transition-state theory on rev-vdW-DF2//r²SCAN+rVV10 run on amorphous Si3N4 with 4.3 NH2 and 4.3 NH per nm², RuO4 adsorbed on a full inhibitor layer of acetic acid (bound by AcOH + NH2* → C2H3O2* + NH3; 4.3 per nm²), less one molecule per cell,, 1.16 nm² cell (remark: not checked against measurements; one patch of a glass that a learned potential made; the slab has a lower form; with estimated vibrations) finished: activation energy for molecular desorption from the Arrhenius equation at 250 °C = 0.45 eV, log10 of the molecular desorption rate constant in s⁻¹ at 150 °C = 10.0, log10 of the molecular desorption rate constant in s⁻¹ at 250 °C = 11.1, log10 of the molecular desorption rate constant in s⁻¹ at 350 °C = 11.7
transition-state theory on HSE06-D3(BJ)//r²SCAN+rVV10 run on methylated amorphous SiO2 with 2.8 Si-CH3/nm² and 1.4 OH/nm² (model of SiOCH), trichloro(cyclopentadienyl)hafnium adsorbed, 1.45 nm² surface unit cell (remark: not checked against measurements; one patch of a glass that a learned potential made; the slab may have a lower form) finished: activation energy for molecular desorption from the Arrhenius equation at 250 °C = 0.80 eV, log10 of the molecular desorption rate constant in s⁻¹ at 150 °C = 9.2, log10 of the molecular desorption rate constant in s⁻¹ at 250 °C = 11.0, log10 of the molecular desorption rate constant in s⁻¹ at 350 °C = 12.2, log10 of the molecular desorption rate constant in s⁻¹ at 450 °C = 13.1
transition-state theory on optB88-vdW//r²SCAN+rVV10 run on bare Ru(0001), HfCl4 adsorbed on a full inhibitor layer of C6H6 (bound by C6H6 → C6H6*; 2.5 per nm²), 1.57 nm² cell (remark: not checked against measurements; with estimated vibrations) finished: activation energy for molecular desorption from the Arrhenius equation at 250 °C = 0.49 eV, log10 of the molecular desorption rate constant in s⁻¹ at 150 °C = 10.6, log10 of the molecular desorption rate constant in s⁻¹ at 250 °C = 11.8, log10 of the molecular desorption rate constant in s⁻¹ at 350 °C = 12.5
transition-state theory on optB88-vdW//r²SCAN+rVV10 run on amorphous HfO2 surface with an OH density of 6.7 nm⁻², tetrakis(dimethylamido)hafnium adsorbed on a full inhibitor layer of 1,2,4-triazole (bound by triazole + OH* → C2H2N3* + H2O; 4.2 per nm²), 1.19 nm² surface unit cell (remark: not checked against measurements; one patch of a glass that a learned potential made; with estimated vibrations) finished: activation energy for molecular desorption from the Arrhenius equation at 250 °C = 1.46 eV, log10 of the molecular desorption rate constant in s⁻¹ at 150 °C = 4.7, log10 of the molecular desorption rate constant in s⁻¹ at 250 °C = 8.0, log10 of the molecular desorption rate constant in s⁻¹ at 350 °C = 10.3
transition-state theory on rev-vdW-DF2//r²SCAN+rVV10 run on clean W(110), bis(cyclopentadienyl)dimethylhafnium adsorbed on a full inhibitor layer of aniline (bound by aniline → C6H6N* + ½ H2; 2.0 per nm²), 1.48 nm² surface unit cell (remark: not checked against measurements; with estimated vibrations) finished: activation energy for molecular desorption from the Arrhenius equation at 250 °C = 0.71 eV, log10 of the molecular desorption rate constant in s⁻¹ at 150 °C = 9.3, log10 of the molecular desorption rate constant in s⁻¹ at 250 °C = 10.9, log10 of the molecular desorption rate constant in s⁻¹ at 350 °C = 12.0
transition-state theory on optB88-vdW//r²SCAN+rVV10 run on amorphous Al2O3 with 7.2 OH per nm², bis(tert-butylimido)bis(dimethylamido)molybdenum adsorbed on a full inhibitor layer of (dimethylamino)trimethylsilane (bound by SiMe3(NMe2) + H* → SiC3H9* + C2H7N; 2.7 per nm²), less one molecule per cell,, 1.11 nm² cell (remark: not checked against measurements; crowded by its periodic images; one patch of a glass that a learned potential made; the slab has a lower form; with estimated vibrations) finished: activation energy for molecular desorption from the Arrhenius equation at 250 °C = 1.39 eV, log10 of the molecular desorption rate constant in s⁻¹ at 150 °C = 3.1, log10 of the molecular desorption rate constant in s⁻¹ at 250 °C = 6.3, log10 of the molecular desorption rate constant in s⁻¹ at 350 °C = 8.4